DFT results

According to r2SCAN+rVV10, the band of the bend of OH bonded to Si (mixed with the Si-O stretch of OH bonded to Si; motion of the slab's own bonds; 2 modes per cell) at the reacting site before the step O-HfI3* + H → O-HfI2* + HI (earlier: HfI4 binds at O-H and loses I as HI) on OH-terminated α-cristobalite SiO$_2$(101) with 4.9 single Si-OH groups per nm² (lateral cell size 1.6 nm²) (remark: such values missed their lab check in r2SCAN+rVV10; less sure, as it couples to atoms that were held) has an intensity-weighted ⟨ν̃_harm⟩ of 870 cm-1. According to DFT (PBEsol), the band of the antisymmetric Ge-H stretch of GeH2 bonded to Ge (one mode per cell) at the reacting site after the step Ge2H6(g) → Ge2H5* + H* (at neighbouring atoms of two dimers in one row (bare Si and bare Ge)) on clean, 2×1-reconstructed (001) face of silicon (lateral cell size 2.4 nm²) (remark: the product may have lower forms) has a harmonic wavenumber of 2109 cm-1. According to r2SCAN+rVV10, the band of the bend of OH bonded to two Hf (the 6th highest in wavenumber of 7 such; 2 modes per cell) at the reacting site before the step O-H* + O-Hf(OH)3* → (O)2Hf(OH)2* + H2O (earlier: HfCl4 binds at O-H and loses Cl as HCl, then H2O replaces the grafted group's Cl with OH, releasing HCl (three times)) on hydroxylated monoclinic HfO2(-111), with 2.3 terminal OH and 2.3 bridging OH per nm² (1.3 nm² cell) (remark: such values missed their lab check in r2SCAN+rVV10) has an intensity-weighted ⟨ν̃_harm⟩ of 640 cm-1.